Simulation summary

* Cu(001) in contact with BaO-terminated BaTiO$_{3}$(001): r2SCAN+rVV10 (remark: this method failed a lab check: a work of adhesion's change between two substrates) ideal work of separation (W$_{sep}$) 0.57 J m-2, min(W$_{sep}$, 2γ_metal) 0.57 J m-2, angle of contact 136 degrees
* Pnma TiSi(001) on F-43m CdTe(110): r2SCAN+rVV10 (remark: this method failed a lab check: work of separation) separation work 1.15 J m-2
* Cmcm YSi(010) on Pm-3m TbZn(111): r2SCAN+rVV10 separation work 2.04 J m-2, closest atomic contact across the interface 2.51 Å, contact potential difference Φ(film) − Φ(substrate) -1.25 eV
* Cu(111) on Li2O(111) (antifluorite structure): r2SCAN+rVV10 (remark: this method failed a lab check: a work of adhesion's change between two substrates) ideal work of separation (W$_{sep}$) 0.62 J m-2, min(W$_{sep}$, 2γ_metal) 0.62 J m-2, angle of contact 132 degrees
* Al$_{3}$Sc(111) in contact with KBr(001): r2SCAN+rVV10 (remark: this method failed a lab check: a work of adhesion's change between two substrates) ideal work of separation (W$_{sep}$) 0.37 J m-2, min(W$_{sep}$, 2γ_metal) 0.37 J m-2, angle of contact 139 degrees
* orthorhombic Pd$_{3}$B(110) on rhombohedral B(01$\bar{1}$2): r2SCAN+rVV10 (remark: this method failed a lab check: work of separation) separation work 3.41 J m-2
* orthorhombic CaTiO$_{3}$(010) on hexagonal ZnO(11$\bar{2}$0): r2SCAN+rVV10 separation work 2.29 J m-2, closest atomic contact across the interface 1.94 Å, interfacial dipole 0.09 eV
* tetragonal ZrAl$_{3}$(001) on hexagonal MoSe$_{2}$(0001): r2SCAN+rVV10 (remark: this method failed a lab check: work of separation) separation work 0.83 J m-2